First-principles data

SrZnC2N4 in P21/m, S substituting for N (site 2 of 3), 1 in 16 by PBEsol → net spin magnetisation per cell 1 μ_B, largest local spin magnetic moment μ_spin 0.170 μ_B
Ru1 Zn3 Zr2 in R-3m, neutral antisite Zr on the Ru sublattice (ZrRu), 24-atom host supercell by r²SCAN+SOC → near-Fermi-level density of states (DOS, window half-width ≈ 0.4 eV) 0.800 states/eV per atom